Computed values

At the DFT-PBEsol level, a (11-20)-oriented surface of ScInAl in P-6m2 (9.3 Å thick layer) shows a surface formation energy of 1.03 J m⁻².
At the DFT-PBEsol level, a (100)-oriented surface of Ag2Zn2Sn in P4/mbm (3.9 Å thick layer) shows a surface formation energy of 0.83 J m⁻².